Simulation summary

1. cubic yttrium sesquioxide, Zr at the Y position, charge +1, on the Y site with 6 O at 2.25 to 2.33 Å, atom: Y with 6 O at 2.25 to 2.37 Å, 3.5 Å from the defect: DFT-r2SCAN QTAIM atomic charge of Y in the ground state 2.21 e, Y Bader charge variation ΔQ with respect to the perfect lattice 0.00 e
2. hexagonal elemental ruthenium (Ru) (No. 194), Y solute atom at an Ru lattice site near the I2 SF on (0001): DFT-r2SCAN yttrium Bader net charge at the nearest site to the fault plane 1.52 e, d_min(Y–X) at the site nearest the fault plane, X = any neighboring atom 2.791 angstrom, Bader charge of Y far from the fault 1.47 e, d_NN(Y) far from the fault 2.749 angstrom, relaxation volume Ω_rel in the bulk-like region distant from the fault 9.9 Å3
3. hexagonal aluminium nitride (AlN) (No. 186), (101̄0) cleavage through a layer of substitutional Y on Al sites, hexagonal wurtzite, yttrium at 1.62 atoms per nm² or 1 per 4 primitive cells in the plane, uncharged cell, to be split between atomic planes 1.79 Å apart exposing Al and N on both surfaces, Y embedded in the host before separation: DFT-r2SCAN Bader charge on Y 1.96 e, closest Y-N contact 2.162 angstrom, expansion perpendicular to the sheet 0.12 angstrom
4. cubic gallium(III) antimonide (GaSb) (No. 216), yttrium on a gallium site at an antiphase domain boundary lying on (110), defect charge of 0: r²SCAN (VASP) yttrium Bader net charge at the nearest site to the fault plane 1.6 e, d_min(Y–Ga) at the site closest to the fault plane 2.783 angstrom, distance of the Y atom from its nominal position when occupying the site nearest the fault plane 0.22 angstrom, Bader charge of Y far from the fault 1.7 e, shortest Y–Sb bond length far from the fault 2.937 angstrom, distance of the Y atom from its ideal site in the bulk-like region far from the fault 0.05 angstrom
5. single Y atom on S-deficient freestanding monolayer GaS, one S atom removed from the top surface, deposited from above, final relaxed position: r²SCAN+rVV10 Bader charge of Y 1.54 e, Y magnetic moment (Hirshfeld) 0.43 μB, total magnetic moment 1 μB, shortest yttrium–sulfur distance 2.73 angstrom, shortest yttrium–gallium distance 2.76 angstrom
6. one Y atom on free-standing pristine monolayer 1H-MoSe2, where it lands: r²SCAN+rVV10 Bader charge of Y 1.16 e, Y magnetic moment (Hirshfeld) 1.29 μB, total magnetic moment 3 μB, shortest yttrium–selenium distance 2.75 angstrom, shortest yttrium–molybdenum distance 3.58 angstrom
7. one Y atom on free-standing monolayer h-BN with a four-atom hole (one N and its three neighbours) whose 6 rim atoms are replaced by O, where it lands: r²SCAN+rVV10 Bader charge of Y 1.08 e, Y magnetic moment (Hirshfeld) 0.22 μB, total magnetic moment 1 μB, shortest yttrium–oxygen distance 2.37 angstrom, shortest yttrium–boron distance 2.65 angstrom
8. one Y atom on free-standing monolayer 1H-TaS2 with one S vacancy in the upper face, where it lands from below: rev-vdW-DF2 Bader charge of Y 1.74 e, Y magnetic moment (Hirshfeld) 0.00 μB, total magnetic moment 0 μB, shortest yttrium–sulfur distance 2.46 angstrom, shortest yttrium–tantalum distance 3.46 angstrom
9. one Y atom on free-standing monolayer 1H-NbS2 with two S vacancies, one in each face and as close as they can be, where it lands: rev-vdW-DF2 Bader charge of Y 1.53 e, Y magnetic moment (Hirshfeld) 0.00 μB, total magnetic moment 0 μB, shortest yttrium–sulfur distance 2.56 angstrom, shortest yttrium–niobium distance 3.04 angstrom
10. Mo (Im-3m), Y on Mo's site at the top of the slip by 1/2[1-11] on (110): DFT-r2SCAN yttrium Bader net charge at the nearest site to the fault plane 1.28 e, d_min(Y–X) at the site nearest the fault plane, X = any neighboring atom 2.825 angstrom, Bader charge of Y far from the fault 1.24 e, d_NN(Y) far from the fault 2.809 angstrom, relaxation volume Ω_rel in the bulk-like region distant from the fault 7.7 Å3